Simulation summary

- carbon at an interstitial site near the interface of nitrided SiO₂ with the polar basal faces of 4H-SiC, 5.5 Å into the amorphous SiO2 from interface 1, the Si face, (0001), of 4H-SiC against nitrided SiO2, bonded to 1 O + 1 Si at charge +2, bonded to 1 O + 2 Si at charge -1: hybrid DFT (HSE06) (remark: one site in one model; one charge is only metastable; includes a wider rearrangement of the stack; the defect moves or rebonds away from this site; this method missed its lab check) thermodynamic charge-state transition energy (0/-1) measured from the valence band top of 4H-SiC 3.21 eV, E_CBM − ε(0/-1) in 4H-SiC -0.07 eV, (0/-1) charge transition level above the VBM of amorphous SiO₂ 5.72 eV, trap level (0/-1) below E_C of a-SiO₂ 1.76 eV
- oxygen vacancy with H added, close to the interface between Al₂O₃ and 4H-SiC(0001), 0.8 Å into the amorphous Al2O3 from interface 1, the Si face, (0001), of 4H-SiC against Al2O3: DFT (r2SCAN) (remark: one site in one model; one charge is only metastable; the glass itself may hold the carrier; the passivant doesn't stay bonded at the defect; the same calculation in HSE06 missed its lab check) thermodynamic charge-state transition energy (+3/+1) measured from the valence band top of 4H-SiC -0.22 eV, thermodynamic charge-state transition energy (+2/+1) measured from the valence band top of 4H-SiC -0.80 eV